Calculated properties

Task: estimate the r2SCAN+rVV10 result for the tantalum platinum sulfide Ta₂PtS₇ (#12).
Answer: elastic tensor component C46 -11.2 GPa

Q: What does DFT (r2SCAN) give for Mg4CuGa (I422)?
A: The elastic tensor component C11 is 70.4 GPa, the elastic tensor component C12 is 58.6 GPa, the elastic tensor component C13 is 41.2 GPa, the elastic tensor component C33 is 88.5 GPa, the elastic tensor component C44 is 34.1 GPa and the elastic tensor component C66 is 26.4 GPa.

Q: What does DFT (r2SCAN) give for the niobium platinum carbide Nb₃PtC (#63)?
A: The elastic tensor component C44 is 66.1 GPa, the elastic tensor component C55 is 91.5 GPa and the elastic tensor component C66 is 103 GPa.

Q: What does DFT (r2SCAN) give for the Mg-Pd-Cu compound MgPd₂Cu₂ (#12)?
A: The elastic tensor component C46 is -0.2 GPa.

Q: What does DFT (r2SCAN) give for the Ti-Cu-Ga compound Ti₂CuGa (#123)?
A: The elastic tensor component C11 is 175 GPa, the elastic tensor component C12 is 97.3 GPa, the elastic tensor component C13 is 110 GPa, the elastic tensor component C33 is 187 GPa, the elastic tensor component C44 is 109 GPa and the elastic tensor component C66 is 75.4 GPa.

Q: What does r2SCAN+U give for O₉P₃V (#9)?
A: The elastic tensor component C44 is 46.4 GPa, the elastic tensor component C55 is 46.4 GPa, the elastic tensor component C66 is 56.2 GPa, the elastic tensor component C15 is -13.0 GPa, the elastic tensor component C25 is -5.4 GPa and the elastic tensor component C35 is -4.3 GPa.

Task: estimate the r2SCAN+rVV10 result for Cr2TiTe6 (C2/m).
Answer: elastic tensor component C46 3.0 GPa

Task: estimate the DFT (r2SCAN) result for the Y-Au-Ga compound Y₃Au₄Ga₇ (#12).
Answer: elastic tensor component C44 48.5 GPa, elastic tensor component C55 47.1 GPa, elastic tensor component C66 45.6 GPa, elastic tensor component C15 0.5 GPa, elastic tensor component C25 -16.9 GPa and elastic tensor component C35 10.4 GPa

Q: What does r2SCAN+rVV10 give for Ag₂PS₅ (#8)?
A: The elastic tensor component C46 is 5.1 GPa.

Q: What does DFT (r2SCAN) give for the lead terbium copper selenide PbTbCuSe₃ (#62)?
A: The elastic tensor component C11 is 98.6 GPa, the elastic tensor component C12 is 23.7 GPa, the elastic tensor component C13 is 34.5 GPa, the elastic tensor component C22 is 110 GPa, the elastic tensor component C23 is 36.5 GPa and the elastic tensor component C33 is 73.3 GPa.

Q: What does r2SCAN+rVV10 give for C₁₄H₁₈ (#14)?
A: The elastic tensor component C46 is 5.3 GPa.

Q: What does DFT (r2SCAN) give for the yttrium manganese nickel germanide Y₂MnNi₃Ge₄ (#115)?
A: The elastic tensor component C11 is 195 GPa, the elastic tensor component C12 is 58.3 GPa, the elastic tensor component C13 is 96.3 GPa, the elastic tensor component C33 is 180 GPa, the elastic tensor component C44 is 69.7 GPa and the elastic tensor component C66 is 58.1 GPa.